We ran r2SCAN+rVV10 on an isolated Ru adatom on Ta(100) and found that its d_min(adatom–Ta) at the lowest-energy adsorption site is 2.57 Å, its adatom height at the lowest-energy site, relative to the outermost atom of the clean surface is 1.43 Å, its Bader charge in the most favourable adsorption site is -1.20 e and its adatom local spin magnetic moment, magnitude, by Hirshfeld analysis at the energetically most favourable site is 0.00 Bohr magnetons.